We ran harmonic transition-state theory on RPBE//rev-vdW-DF2 on the reaction Rh(C2H4)2(Cp)* → Rh(C2H4)(Cp)* + C2H4* on Rh(111) precovered with 5.1 H per nm² (1.57 nm² of surface per periodic cell) (remark: a lower path, on which other bonds change too, may exist; any barrier to entering the layer is left out; only an estimate, as no saddle converged; may be too fast, as any rise to the separated fragments isn't counted) and found that its log10 of the reaction probability per collision from the gas (300 °C, if the layer doesn't block it) is -13.5.

We ran harmonic transition-state theory on optB88-vdW//rev-vdW-DF2 on the reaction MoCp(CO)2(NO)* → Mo(cyclo[CCHCHCHCH])(CO)2(NO)* + H* on Mo(110) precovered with 1.1 (Cp) per nm² (1.75 nm² of surface per periodic cell) (remark: the same calculation in rev-vdW-DF2 missed its lab check on clean surfaces' barriers; the barrier may be too high, as the path starts above the reactants' lowest state; may be too fast, as any rise to the separated fragments isn't counted) and found that its log10 of the reaction probability per collision from the gas (300 °C, if the layer doesn't block it) is 0.0.